Calculated properties

a-InGaZnO (In:Ga:Zn = 1:4:1), O atom (bonded to 1 In, 1 Ga and 1 Zn; 3.51 Å from the defect) at an O vacancy (charge +2; the missing O was bonded to 2 Ga and 1 Zn; nearest metals Ga at 2.0 Å, Ga at 2.3 Å, Ga at 2.6 Å, Zn at 2.7 Å and In at 3.4 Å) by r2SCAN meta-GGA (remark: not checked against measurements; a learned potential made the glass; includes a lasting rearrangement of the glass; without the cell's charged background, about 0.2 eV higher per unit of positive charge; with the core hole its sign may differ) → O 1s binding energy shift in the initial-state approximation, relative to the O mean in the pristine film -0.30 eV, defect-induced initial-state shift in the O 1s binding energy of the same atom 0.12 eV